DFT results

When Br-substituted rutile SnO2(110) (initially bare, 2.3 O/nm² replaced, 2 Br per O) (lateral cell area of 1.29 nm²) is calculated with r2SCAN+rVV10 (remark: sensitive to the slab's thickness), the mean net atomic charge (Bader) before modification, surface Sn that gains 1 added Br neighbors is 2.55 e, the q_Sn from Bader analysis, averaged over surface Sn with 1 bonded added Br, after modification is 2.48 e, the average initial length of the Sn–O back bonds left unbroken by the modification, for surface Sn atoms that bond to 1 added Br is 2.081 angstrom and the mean d(Sn–O) of intact back bonds, post-modification, surface Sn with 1 added Br is 2.067 angstrom.